Simulation summary

ordered In1.5Ga0.5O3 [No. 146], substitutional Zn on the In site (site 3 of 3), site fraction 1/12 | PBE | net spin moment of the cell 0.999 μB | largest spin moment on one atom 0.100 μB
Al2GaIn3N6 [No. 156], substitutional Si on the N site (next to 3 Al and 1 In), site fraction 1/18 | PBE | net spin moment of the cell 0.996 μB | largest spin moment on one atom 0.193 μB
corundum-type In2O3 [R-3c], Cd substituting for In, 25% Cd | PBEsol | net spin moment of the cell 1 μB | largest spin moment on one atom 0.167 μB
vacancy-ordered double perovskite TiCs2Cl6, substitutional S on the Cl site, site fraction 1/24 | LDA | net spin moment of the cell 1 μB | largest spin moment on one atom 0.771 μB
ordered Mg0.75Zn0.25O [No. 12], substitutional Cu on the Zn site, site fraction 1/4 | LDA+U | net spin moment of the cell 1 μB | largest spin moment on one atom 0.652 μB
zinc-blende GaP [F-43m], neutral Ga vacancy, 32-atom cell | PBE (remark: doubtful: the moment doesn't fit the electron count, so bands are partly filled on this k-mesh) | net spin moment of the cell 1.888 μB | largest spin moment on one atom 0.342 μB
TaFeBa2O6 [No. 123], substitutional N on the O site (next to 1 Ta), 16.7% N-doped | r2SCAN | net spin moment of the cell 3.99 μB | largest spin moment on one atom 3.372 μB
BiSb3Se4Te2, substitutional I on the Se site (site 4 of 4) in a sheet, site fraction 1/8 | HSE06 (remark: doubtful) | net spin moment of the cell 0.000 μB | largest spin moment on one atom 0.000 μB
TiSnS4 [P-3m1], Sb substituting for Ti, 1 in 4 | PBE+D3(BJ) (remark: doubtful) | net spin moment of the cell 0.113 μB | largest spin moment on one atom 0.021 μB
Mn2MoSi [No. 225], neutral vacant Si site, calculated in a cell of 32 atoms | rev-vdW-DF2 | net spin moment of the cell 3.843 μB | largest spin moment on one atom 0.381 μB
ordered Sn1.5Ge1.5N4 [No. 146], neutral vacant N site (next to 3 Ge), calculated in a cell of 28 atoms | RPBE (remark: doubtful) | net spin moment of the cell 0.006 μB | largest spin moment on one atom 0.000 μB
ordered WS0.75Se1.25 [No. 156], substitutional Cl on the Se site (site 1 of 5), 6.67% Cl-doped | LDA (remark: doubtful) | net spin moment of the cell 0.001 μB | largest spin moment on one atom 0.000 μB
rock-salt LuS, substitutional Ti on the Lu site, site fraction 1/16 | PBEsol (remark: doubtful) | net spin moment of the cell 0.761 μB | largest spin moment on one atom 0.578 μB
ZrO2 [No. 137], neutral Li at an interstitial site, calculated in a cell of 24 atoms | LDA (remark: doubtful: the moment doesn't fit the electron count, so bands are partly filled on this k-mesh) | net spin moment of the cell 0.543 μB | largest spin moment on one atom 0.035 μB
Al3SbP2 [No. 9], neutral vacant Sb site, calculated in a cell of 36 atoms | HSEsol (remark: doubtful) | net spin moment of the cell 0.000 μB | largest spin moment on one atom 0.000 μB
Al4TeSe2S [No. 156], substitutional P on the Se site (site 2 of 2), site fraction 1/8 | PBE+D3(BJ) (remark: doubtful: the moment doesn't fit the electron count, so bands are partly filled on this k-mesh) | net spin moment of the cell 0.620 μB | largest spin moment on one atom 0.063 μB
ordered W0.5Mo0.5O3 [No. 7], substitutional Cl on the O site (site 3 of 6), 8.33% Cl-doped | TPSS (remark: doubtful: the moment doesn't fit the electron count, so bands are partly filled on this k-mesh) | net spin moment of the cell 0.520 μB | largest spin moment on one atom 0.260 μB
ordered Sn0.5Si0.5O2 [No. 65], substitutional Bi on the Sn site, site fraction 1/4 | r2SCAN (remark: doubtful) | net spin moment of the cell 0.496 μB | largest spin moment on one atom 0.091 μB
MoW3Se6Te2 [No. 25], substitutional P on the Se site (site 3 of 3), site fraction 1/12 | LDA (remark: doubtful) | net spin moment of the cell 0.250 μB | largest spin moment on one atom 0.052 μB
GeSi3O8 [Cmmm], neutral Si vacancy (site 1 of 2), 24-atom cell | LDA (remark: doubtful: the moment doesn't fit the electron count, so bands are partly filled on this k-mesh) | net spin moment of the cell 3.047 μB | largest spin moment on one atom 0.309 μB
SrAs2O6 [No. 162], substitutional Sn on the As site, site fraction 1/6 | revTPSS | net spin moment of the cell 1 μB | largest spin moment on one atom 0.069 μB
Be2CsBO3F2 [No. 155], substitutional N on the O site, site fraction 1/12 | PBEsol | net spin moment of the cell 1 μB | largest spin moment on one atom 0.398 μB
ordered InAs0.5Sb0.5 [No. 156], substitutional Sn on the Sb site (site 1 of 3), site fraction 1/9 | r2SCAN+D3(BJ)-ATM (remark: doubtful) | net spin moment of the cell 0.337 μB | largest spin moment on one atom 0.032 μB
CrZrHfN3 [No. 156], substitutional Mo on the Cr site, site fraction 1/6 | HSE03 | net spin moment of the cell 0.209 μB | largest spin moment on one atom 2.353 μB